formula & space group & theory & remark & K$_0$ [GPa] \\
\hline
Ir$_3$Nb & P6$_3$/mmc & r2SCAN & - & 338 \\
O$_8$SiZr$_3$ & I$\bar{4}$2m & PBEsol & - & 225 \\
MnSrZn$_3$ & Pm$\bar{3}$m & PBEsol & not the ground state & 45 \\
Ni2CuAl & P4/mmm & PET-OMat-S (machine-learned potential) & - & 169 \\